We ran r2SCAN+rVV10 on BeAl2Se4 (I-42m) and found that its bulk modulus B is 55 GPa.
When Ba6V4SeS15 (R3c) is calculated with r²SCAN, the G is 10 GPa and the tensile modulus is 27 GPa.